GGA-PBE predicts that La4AsN3 in Pm-3m (remark: doubtful: the cell and its end members may not have kept one structure) has an E_mix (ref. LaN and LaAs, both Fm-3m) of 324.1 meV per atom.